First-principles data

Within r2SCAN+D3(BJ), AlGaTe2 in Cm is found to have a volume of 31.0 A^3/atom.

Within LDA, NaTe in P6₃/mmc is found to have a volume of 30.2 A^3/atom.

GaHg₂AgS₄ in I4̄2m (+2% biaxial strain in the (001) plane, other dimensions held) was studied in HSE06, where its calculated band gap equals 1.09 eV.

Mg2Cd2ZnTe5 in I-4m2 was studied in LDA, where its volume equals 31.5 A^3/atom.

Within PBEsol, PdCs₂ClBr₃ in Amm2 (remark: doubtful) is found to have an electron band mass of 1.07 mₑ.

Within PET-MAD-S 1.6 (machine-learned potential), BaCaIn2Al2Te8 in P422 (-3% biaxial strain in the (001) plane) is found to have a volume of 34.1 A^3/atom.

CaGeO₃ perovskite in Pnma was studied in HISS, where its calculated minimum direct band gap equals 4.918 eV.

Within r2SCAN, BaCu3In in I4mm is found to have a volume of 21.4 A^3/atom.

Within PBEsol, D019 WCo3 in P63/mmc (-3% uniaxial strain along [0001], other dimensions held) is found to have a net magnetic moment μ of 0.10 Bohr magnetons per atom.

RbCs₃Se₂ in P4̄m2 was studied in PBEsol+D3(BJ), where its mh* (harmonic average over directions) equals 1.684 mₑ.

Within PET-OMat-S (machine-learned potential), Cu₃Mg₃S₄Te₂ in P3m1 (at 4 GPa) (remark: without LO-TO splitting) is found to have a highest optical phonon frequency at Γ of 420 cm^-1.

LaSrPSe in R3m (+0.8% biaxial strain in the (0001) plane) was studied in PBEsol (remark: doubtful), where its static dielectric constant ε0 equals 20.3.